{"compound": "platinum germanide Pt4Ge", "space_group": "Cmmm, #65", "system": "(010) surface plane", "method": "r2SCAN", "surface energy [J/m2]": 1.40}
{"compound": "Zn7GeS8H8Cl8", "space_group": "P1, #1", "method": "HSE06", "calculated band gap [eV]": 4.43}
{"compound": "CuHgAlTe3", "space_group": "C2221", "method": "HSE06 with spin-orbit coupling", "calculated band gap [eV]": 1.06}
{"compound": "NbSe3Br", "space_group": "C2/m, #12", "method": "r2SCAN+rVV10", "formation energy [eV/atom]": -0.74}
{"compound": "Zr3TiN5", "space_group": "Cm", "method": "r2SCAN", "net magnetic moment [μB/atom]": 0.00}
{"compound": "ZrPH", "space_group": "P4/nmm, #129", "method": "r2SCAN", "bulk modulus [GPa]": 122}
{"compound": "Na22Sb7S31", "space_group": "P1", "system": "(11-1) surface", "method": "r2SCAN", "surface energy [J/m2]": 0.26}
{"compound": "Li2MgNb4O8", "space_group": "P2/m", "system": "(001) surface", "method": "r2SCAN", "remark": "may be polar", "surface energy [J/m2]": 1.97}
{"compound": "intermetallic Hf3MnHg2", "space_group": "P4/nmm, #129", "method": "r2SCAN", "volume [Å³/atom]": 20.1}
{"compound": "Nb2Sc2N5H(103) surface", "space_group": "C2, #5", "method": "r2SCAN", "work function [eV]": 3.09}
{"compound": "BaY4Ga5", "space_group": "Cmcm", "method": "r2SCAN+rVV10", "bulk modulus [GPa]": 45}
{"compound": "Mo5PbBa4O10F20", "space_group": "P1, #1", "method": "r2SCAN", "volume [Å³/atom]": 14.6}